Calculated properties

Task: estimate the DFT-r2SCAN result for an Al_In center in bixbyite indium oxide (charge 0, S6 symmetry, atom: the defect's Al, with 6 O as neighbours).
Answer: Einstein wavenumber ν̃_E in the stiffest direction with the remaining atoms held fixed 370 1/cm, Einstein-oscillator wavenumber ν̃_E for one atom vibrating along its second-stiffest axis in an otherwise rigid lattice 367 1/cm and Einstein wavenumber along the softest principal axis (all other atoms fixed) 321 1/cm

Q: What does PBEsol at r²SCAN's lattice give for a F_C-V_Si pair in 4H-silicon carbide [P6_3mc] (4H polytype, charge 0, C1 but nearly Cs symmetry, atom: the defect's F, with 3 Si as neighbours)?
A: The Einstein wavenumber ν̃_E in the stiffest direction with the remaining atoms held fixed is 278 1/cm.

Q: What does DFT-r2SCAN give for a Ga_Ge-N_O pair in rutile germanium dioxide [P4_2/mnm] (charge +4, C1 symmetry, atom: the defect's N, with 2 O as neighbours)?
A: The Einstein wavenumber ν̃_E in the stiffest direction with the remaining atoms held fixed is 988 1/cm, the Einstein-oscillator wavenumber ν̃_E for one atom vibrating along its second-stiffest axis in an otherwise rigid lattice is 949 1/cm and the Einstein wavenumber along the softest principal axis (all other atoms fixed) is 427 1/cm.

Q: What does RPBE at r²SCAN's lattice give for a N_O-Si_Al pair in theta-alumina (charge +1, at a 3-fold site of O, C1 symmetry, atom: the defect's N, with 1 Si and 2 Al as neighbours)?
A: The Einstein wavenumber ν̃_E in the stiffest direction with the remaining atoms held fixed is 805 1/cm.